Computed values

When rhombohedral Nb$_{2}$V$_{3}$Mo [R$\bar{3}$m] is calculated with r²SCAN, the average volume per atom is 15.6 Å^3/atom.

We ran r²SCAN on tetragonal SrPd$_{2}$Ga$_{2}$ [I4/mmm] and found that its 11 component of the elastic stiffness tensor in Voigt notation is 109 GPa, its 12 component of the elastic stiffness tensor in Voigt notation is 60.1 GPa, its 13 component of the elastic stiffness tensor in Voigt notation is 72.2 GPa, its 33 component of the elastic stiffness tensor in Voigt notation is 102 GPa, its 44 component of the elastic stiffness tensor in Voigt notation is 30.1 GPa and its 66 component of the elastic stiffness tensor in Voigt notation is 7.4 GPa.

When tetragonal Gd$_{2}$RuPt [P4/mmm] is calculated with r²SCAN, the interband imaginary permittivity ε″ at 0.5 eV is 80, the interband imaginary permittivity ε″ at 0.75 eV is 55, the interband imaginary permittivity ε″ at 1 eV is 40, the interband imaginary permittivity ε″ at 1.25 eV is 32, the interband imaginary permittivity ε″ at 1.5 eV is 25 and the interband imaginary permittivity ε″ at 2 eV is 20.

When YPt6Ge [P4/mmm] is calculated with r²SCAN, the n(Y 4d) per atom summed over filled states is 2.2, the occupied Y 4d band centre relative to E$_{F}$ is -3.58 eV, the n(Pt 5d) per atom summed over filled states is 9.0, the occupied Pt 5d band centre relative to E$_{F}$ is -3.35 eV, the n(Ge 4s) per atom summed over filled states is 1.6 and the occupied Ge 4s band centre relative to E$_{F}$ is -8.98 eV.

When tetragonal Cr$_{2}$MnB$_{2}$ [P4/mbm] is calculated with r²SCAN, the mean Bader basin volume V$_{Bader}$ of Cr is 8.9 Å^3, the mean Bader basin volume V$_{Bader}$ of Mn is 9.8 Å^3 and the mean Bader basin volume V$_{Bader}$ of B is 8.7 Å^3.

We ran r2SCAN+rVV10 shifted to the HSE06 gap on triclinic Rb(O$_{2}$)F$_{2}$ [P$\bar{1}$] and found that its direct absorption onset at α = 10 μm⁻¹ is 2.36 eV, its direct optical absorption coefficient α at λ = 589 nm is 0.00 per μm and its ideal solar cell efficiency for a 0.5 μm thick absorber with direct absorption only is 14.7 %.

We ran r2SCAN+rVV10 shifted to the HSE06 gap on monoclinic YScSe$_{3}$ [C2/m] and found that its n$_{∞}$ is 2.72, its high-frequency relative permittivity is 7.38, its refractive index n (λ = 589 nm) is 3.10, its long-wavelength birefringence is 0.047, its birefringence at 589 nm is 0.135 and its direct absorption onset at α = 1 μm⁻¹ is 2.36 eV.

We ran r²SCAN on cubic Ba2ErNbO6 [Fm-3m, #225] and found that its shortest Nb–O distance is 2.00 Å, its shortest Er–O distance is 2.21 Å and its shortest Ba–O distance is 2.98 Å.

When tetragonal Zr$_{2}$PdSb$_{3}$ [P$\bar{4}$m2] is calculated with r²SCAN, the enthalpy of formation is -0.67 eV/atom.

We ran r²SCAN on ErPtBi [F-43m] and found that its solar absorptance of an opaque sample is 54 %, its T$_{lum}$ (film thickness 10 nm) is 21 % and its interband ε$_{2}$ averaged over 800–2500 nm is 11.

We ran r²SCAN on orthorhombic Fe$_{2}$PdAl$_{2}$B$_{2}$ [Cmmm] and found that its average volume per atom is 10.6 Å^3/atom.

We ran r²SCAN on rhombohedral Zr$_{4}$CuC$_{2}$N [R$\bar{3}$m] and found that its real part of the dielectric function at 633 nm is 5.5 and its imaginary part of the dielectric constant at a wavelength of 633 nm is 18.

When orthorhombic Cs$_{11}$RbO$_{3}$ [Pmn2$_{1}$] is calculated with r2SCAN+rVV10, the calculated energy band gap is 0.00 eV.

We ran r²SCAN on Y2CmN3 [P-3m1] and found that its lightness in the CIE L*a*b* color space is 58, its redness (a*) is 0.00, its b* is 2 and its chroma (C*$_{ab}$) is 2.

We ran r²SCAN on tetragonal CaY$_{3}$Ag$_{4}$ [P4/mmm] and found that its interband imaginary permittivity ε″ at 3 eV is 5.1 and its interband imaginary permittivity ε″ at 5 eV is 4.8.

When Mo$_{2}$GaC MAX phase is calculated with r²SCAN, the n(Mo 4d) per atom summed over filled states is 5.2, the occupied Mo 4d band centre relative to E$_{F}$ is -3.53 eV, the n(Ga 4s) per atom summed over filled states is 1.1, the occupied Ga 4s band centre relative to E$_{F}$ is -6.90 eV, the n(Ga 4p) per atom summed over filled states is 2.1 and the occupied Ga 4p band centre relative to E$_{F}$ is -3.67 eV.

When monoclinic Mg$_{3}$Mn$_{2}$Si$_{4}$O$_{14}$ [C2/c] is calculated with r2SCAN+U, the shortest Si–O distance is 1.60 Å, the shortest Mn–O distance is 1.86 Å and the shortest Mg–O distance is 1.99 Å.

We ran r²SCAN on Fe2SiP [Pmc21] and found that its n(Fe 3d) per atom summed over filled states is 7.0, its occupied Fe 3d band centre relative to E$_{F}$ is -2.34 eV, its n(Si 3p) per atom summed over filled states is 2.8, its occupied Si 3p band centre relative to E$_{F}$ is -4.20 eV, its n(P 3p) per atom summed over filled states is 3.6 and its occupied P 3p band centre relative to E$_{F}$ is -5.02 eV.

We ran r2SCAN+rVV10 on monoclinic Tl$_{3}$LaY$_{2}$Se$_{6}$ [C2/m] and found that its energy separation between the two highest valence bands is 1.01 eV.

We ran r2SCAN+rVV10 on trigonal KCaPuBr$_{6}$ [P$\bar{3}$1c] and found that its shortest Ca–Br distance is 2.88 Å, its shortest Pu–Br distance is 2.88 Å and its shortest K–Br distance is 3.24 Å.

When monoclinic TiTa$_{2}$S$_{4}$ [C2/m] is calculated with r²SCAN, the worst-axis ρ$_{0λ}$ is 95.9 ×10⁻¹⁶ Ω m².

We ran r2SCAN+rVV10 on monoclinic FrRbO$_{2}$ [C2/c] and found that its shortest O–O distance is 1.50 Å, its shortest Rb–O distance is 2.76 Å and its shortest Fr–O distance is 2.92 Å.

When MoNiP [Pnma] is calculated with r²SCAN (remark: metallic, and in good metals electrons carry most of the heat), the B/G ratio is 3.25, the speed of longitudinal sound waves is 6.49 km/s, the shear sound velocity is 3.03 km/s, the mean sound velocity v$_{m}$ is 3.41 km/s, the Θ$_{D}$ is 442 K and the κ$_{L}$,min is 1.3 W/m-K.

We ran r2SCAN+rVV10 on orthorhombic SnReO$_{4}$Cl [Pmn2$_{1}$] and found that its enthalpy of formation is -1.61 eV/atom.

When orthorhombic Ni$_{5}$PdCu$_{6}$ [Immm] is calculated with r²SCAN, the average partial charge on nickel by Bader partitioning is -0.01 e, the average partial charge on palladium by Bader partitioning is -0.40 e and the average partial charge on copper by Bader partitioning is 0.08 e.

When monoclinic La$_{6}$RhAg$_{2}$C [P2$_{1}$/c] is calculated with r²SCAN, the worst-axis ρ$_{0λ}$ is 36.0 ×10⁻¹⁶ Ω m².

We ran r2SCAN+U on triclinic K$_{2}$Fe(SeO$_{4}$)$_{2}$·2H$_{2}$O [P$\bar{1}$] and found that its n(Se 4p) per atom summed over filled states is 1.4, its normalized first moment of the occupied Se 4p projected density of states about the VBM is -6.99 eV, its n(O 2p) per atom summed over filled states is 4.9 and its normalized first moment of the occupied O 2p projected density of states about the VBM is -4.21 eV.

When AcMgOsO6 [P312] is calculated with r²SCAN, the principal EFG component V$_{zz}$ at the Mg site is 0.23 ×10²¹ V/m², the Mg-site field-gradient asymmetry parameter is 0.00, the Mg quadrupolar coupling magnitude is 1.13 MHz, the highest zero-field quadrupole resonance frequency of the Mg nuclei is 0.339 MHz, the principal EFG component V$_{zz}$ at the Ac site is -9.04 ×10²¹ V/m² and the Ac-site field-gradient asymmetry parameter is 0.00.

We ran r²SCAN on orthorhombic La$_{5}$AuIn$_{2}$ [Pbam] and found that its bare plasma frequency ω$_{pl}$ is 1.78 eV, its rms band velocity at the Fermi level is 1.87 ×10⁵ m/s, its ρ$_{0λ}$ product is 32.0 ×10⁻¹⁶ Ω m², its ω$_{p}$,min is 1.59 eV, its ω$_{p}$,max is 1.93 eV and its electrical resistivity times electron mean free path (ρ·λ) for transport along the best axis is 27.5 ×10⁻¹⁶ Ω m².

We ran r2SCAN+U on monoclinic AgBiCuF$_{6}$ [C2/c] and found that its n(Ag 4d) per atom summed over filled states is 9.9, its normalized first moment of the occupied Ag 4d projected density of states about the VBM is -0.82 eV, its n(Bi 6s) per atom summed over filled states is 1.9, its normalized first moment of the occupied Bi 6s projected density of states about the VBM is -8.59 eV, its n(Bi 6p) per atom summed over filled states is 0.9 and its normalized first moment of the occupied Bi 6p projected density of states about the VBM is -5.23 eV.

We ran r²SCAN on triclinic Hf$_{15}$SiO$_{32}$ [P1] and found that its 24 component of the elastic stiffness tensor in Voigt notation is -11.2 GPa, its 25 component of the elastic stiffness tensor in Voigt notation is -11.9 GPa, its 26 component of the elastic stiffness tensor in Voigt notation is -6.9 GPa, its 34 component of the elastic stiffness tensor in Voigt notation is -17.2 GPa, its 35 component of the elastic stiffness tensor in Voigt notation is -23.9 GPa and its 36 component of the elastic stiffness tensor in Voigt notation is -27.7 GPa.

When monoclinic Tl$_{3}$OsBr$_{2}$Cl$_{6}$ [C2/m] is calculated with r2SCAN+rVV10, the absolute local spin moment on Os including SOC is 1.35 Bohr magnetons.